First-principles data

## tetragonal silver iron iodide Ag₂FeI₄ in No. 121
r2SCAN+U+rVV10 results
main component V_zz of the EFG tensor at Ag: -1.28 ×10²¹ V/m²
EFG asymmetry parameter η at the Ag site: 0.00
main component V_zz of the EFG tensor at Fe: 20.5 ×10²¹ V/m²
EFG asymmetry parameter η at the Fe site: 0.00
main component V_zz of the EFG tensor at I: -17.5 ×10²¹ V/m²
EFG asymmetry parameter η at the I site: 0.71

## tetragonal Ti₅MoPt₂ intermetallic in No. 139
DFT (r2SCAN) results
main component V_zz of the EFG tensor at Mo: 9.86 ×10²¹ V/m²
EFG asymmetry parameter η at the Mo site: 0.05
magnitude of C_Q(Mo): 5.24 MHz
highest Mo NQR frequency: 1.57 MHz

## orthorhombic Y₃MgRhPt₂Zn₂ in No. 38
DFT (r2SCAN) results
main component V_zz of the EFG tensor at Mg: -0.96 ×10²¹ V/m²
EFG asymmetry parameter η at the Mg site: 0.35
magnitude of C_Q(Mg): 4.64 MHz
highest Mg NQR frequency: 1.36 MHz
main component V_zz of the EFG tensor at Rh: -9.34 ×10²¹ V/m²
EFG asymmetry parameter η at the Rh site: 0.82

## trigonal sodium manganese oxide Na₁₄Mn₂O₉ in No. 147
r2SCAN+U results
main component V_zz of the EFG tensor at Mn: -0.25 ×10²¹ V/m²
EFG asymmetry parameter η at the Mn site: 0.00
magnitude of C_Q(Mn): 1.99 MHz
highest Mn NQR frequency: 0.596 MHz

## orthorhombic magnesium scandium selenide MgSc₂Se₃ in No. 71
DFT (r2SCAN) results
main component V_zz of the EFG tensor at Mg: -0.09 ×10²¹ V/m²
EFG asymmetry parameter η at the Mg site: 0.97
magnitude of C_Q(Mg): 0.443 MHz
highest Mg NQR frequency: 0.118 MHz
main component V_zz of the EFG tensor at Sc: 0.32 ×10²¹ V/m²
EFG asymmetry parameter η at the Sc site: 0.94

## GaPO4 in I-4
DFT (r2SCAN) results
main component V_zz of the EFG tensor at O: 11.1 ×10²¹ V/m²
EFG asymmetry parameter η at the O site: 0.37
magnitude of C_Q(O): 6.87 MHz
highest O NQR frequency: 2.01 MHz

## trigonal lanthanum magnesium rhenium oxide LaMgReO₆ in No. 149
DFT (r2SCAN) results
main component V_zz of the EFG tensor at O: -2.45 ×10²¹ V/m²
EFG asymmetry parameter η at the O site: 0.91
magnitude of C_Q(O): 1.52 MHz
highest O NQR frequency: 0.407 MHz

## triclinic NbW₃(PO₄)₆ in No. 1
r2SCAN+U results
main component V_zz of the EFG tensor at Nb: 2.31 ×10²¹ V/m²
EFG asymmetry parameter η at the Nb site: 0.40
magnitude of C_Q(Nb): 17.8 MHz
highest Nb NQR frequency: 2.94 MHz

## Pt4AlSi3 in Pm
DFT (r2SCAN) results
main component V_zz of the EFG tensor at Al: -1.65 ×10²¹ V/m²
EFG asymmetry parameter η at the Al site: 0.82
magnitude of C_Q(Al): 5.84 MHz
highest Al NQR frequency: 1.59 MHz

## AcH(CN2) in Cmcm
DFT (r2SCAN) results
main component V_zz of the EFG tensor at Ac: 27.6 ×10²¹ V/m²
EFG asymmetry parameter η at the Ac site: 0.01
main component V_zz of the EFG tensor at C: -4.23 ×10²¹ V/m²
EFG asymmetry parameter η at the C site: 0.01
main component V_zz of the EFG tensor at N: 1.22 ×10²¹ V/m²
EFG asymmetry parameter η at the N site: 0.63

## tetragonal RuRhPdPt intermetallic in No. 99
DFT (r2SCAN) results
main component V_zz of the EFG tensor at Ru: -1.67 ×10²¹ V/m²
EFG asymmetry parameter η at the Ru site: 0.00
magnitude of C_Q(Ru): 18.6 MHz
highest Ru NQR frequency: 5.59 MHz
main component V_zz of the EFG tensor at Rh: -1.04 ×10²¹ V/m²
EFG asymmetry parameter η at the Rh site: 0.00

## Mg4Zn3 in R-3
DFT (r2SCAN) results
main component V_zz of the EFG tensor at Zn: -0.90 ×10²¹ V/m²
EFG asymmetry parameter η at the Zn site: 0.99
magnitude of C_Q(Zn): 2.67 MHz
highest Zn NQR frequency: 0.707 MHz